Computed values

Formula & Symmetry & Functional & Electron band mass [mₑ] \\
\hline
Rb2Zn2OSeS & Cm & HISS & 0.27 \\